First-principles data

α-cristobalite SiO2(101) slab bearing 4.9 single silanols (≡Si-OH) per square nanometer of surface, band of the rock of CH3 bonded to Si (the highest in wavenumber of 3 such; 3 modes per cell) at the reacting site before the step O-SiMe3* + SiH(NMe2)3 → O-SiH(NMe2)2* + SiMe3(NMe2) (earlier: SiMe3(NMe2) binds at O-H and loses NMe2 as HNMe2), cell area 1.6 nm²
functional: r2SCAN+rVV10
remark: such values missed their lab check in r2SCAN+rVV10
harmonic frequency ω of the band's lowest-frequency mode: 852 cm⁻¹
maximum harmonic wavenumber among the band's modes: 875 cm⁻¹
harmonic wavenumber ν̃ probed by a surface-normal electric field: 873 cm⁻¹
IR frequency in the harmonic approximation, with the E-field along the surface: 857 cm⁻¹

clean p(2×2)-reconstructed Si(100) surface with asymmetric dimers, band of the symmetric N-C stretch of CH3 bonded to N (mixed with the rock of CH3 bonded to N; the higher in wavenumber of 2 such; 2 modes per cell) at the reacting site after the step HfCp(NMe2)3 → Hf(C5H5)(NMe2)2* + NMe2*, cell area 1.2 nm²
functional: r2SCAN+rVV10
remark: the product may have lower forms
harmonic frequency ω of the band's lowest-frequency mode: 967 cm⁻¹
maximum harmonic wavenumber among the band's modes: 977 cm⁻¹